Computed values

Q: What does r²SCAN+rVV10 give for CrBr2 (space group P21/c)?
A: The theoretical density is 4.49 g cm⁻³ and the cohesion energy is 3.21 eV/atom.
As measured, CrBr2 (C2/m) has a cohesive energy of 3.18 eV per atom (heats of formation). As measured, CrBr2 (monoclinic, C2/m) has a density of 4.236 g/cm³ (298 K).

Task: estimate the r2SCAN result for cubic GdCu6O8Cl (space group Fm-3m, cubic).
Answer: ΔE for O2 release 1.34 eV per molecule and relative mass loss Δm/m_0 for the first O2 release step 2.3 %

Q: What does PBE give for tetragonal HfMo (space group P4/nmm, tetragonal)?
A: The mean atomic volume is 19 Å^3/atom.

Task: estimate the r²SCAN+U result for monoclinic Mn2O(SO4) (space group C2/m, monoclinic).
Answer: theoretical density 3.32 g cm⁻³ and energy relative to competing phases 38 meV atom⁻¹